First-principles data

tetragonal Al4Pd3Ir [P4/mmm, no. 123] was studied in MACE-MPA-0 (machine-learned potential), where its formation energy per atom equals -0.89 eV atom⁻¹.
Within r²SCAN, CsRb2Br3F6 [C2/m] is found to have a formation energy per atom of -1.92 eV atom⁻¹.
monoclinic Ni3Ti2 [C2/m, no. 12] was studied in MACE-MPA-0 (machine-learned potential), where its formation energy per atom equals -0.36 eV atom⁻¹.
tetragonal CoFe2Mn [I4/mmm, no. 139] was studied in OFR2 (remark: doubtful: it includes the strain energy of another functional's geometry), where its formation energy per atom equals 0.13 eV atom⁻¹.
CaTlInBrCl3 [Cm] was studied in optPBE-vdW, where its formation energy per atom equals -1.74 eV atom⁻¹.
Within HSE, trigonal AgScS2 [P3m1, no. 156] is found to have a formation energy per atom of -1.43 eV atom⁻¹.
Within rVV10, InGeS [R-3m] is found to have a formation energy per atom of -0.40 eV atom⁻¹.
monoclinic niobium diphosphide [C2/m, no. 12] was studied in r²SCAN, where its formation energy per atom equals -0.77 eV atom⁻¹.
Within SevenNet-0 (machine-learned potential), cubic Sc6Mg2NO [Fm-3m, no. 225] is found to have a formation energy per atom of -1.15 eV atom⁻¹.
Within GGA-PBEsol, orthorhombic TiW2C2Si [Amm2, no. 38] is found to have a formation energy per atom of -0.19 eV atom⁻¹.
Within r²SCAN, trigonal W3TaC2N2 [P3m1, no. 156] is found to have a formation energy per atom of -0.28 eV atom⁻¹.
tetragonal CuCo3 [P4/mmm, no. 123] was studied in GGA-PBEsol, where its formation energy per atom equals 0.10 eV atom⁻¹.